Q: What does r²SCAN give for W₂Ir₃Co₃ (space group Pm, #6)?
A: The mean distance from the W site to its 12 nearest neighbours is 2.659 Å.